Computed values

Task: estimate the RPBE at r²SCAN's lattice result for Cd on Ga's site next to interstitial H in zinc-blende GaP (F-43m) (charge 0, C3v symmetry).
Answer: defect bond length d_H-P from a single-k-point calculation in the 64-site supercell 1.406 Å

Q: What does HSE06 on r²SCAN geometries give for a Ga atom (bonded to 4 O at 1.80 to 1.90 Å) in amorphous In-Ga-Zn oxide (In:Ga:Zn = 2:1:2) (defect-free, quenched sample 3) (remark: such values missed their lab check; a learned potential made the glass)?
A: The NQCC C_Q for Ga-71 is 20.5 MHz.